Calculated properties

With ωB97M-V/SMD//B3LYP-D4, we obtain for the initial intermediate in aqueous-phase Si–Sn bond breaking by HF2⁻ in the SiH2(OH)–SnH3 cluster model of SiGeSn (3 further explicit waters, etchant at 1 mol/L, associative path; at this point: adduct) a bond order (Wiberg) of the Si–Sn linkage to the departing fragment of 0.92, an IAO net charge q(Si) of the central atom of 0.87 e, an IAO charge on the leaving Sn of 0.38 e and a new-bond Si–F Wiberg index of 0.38.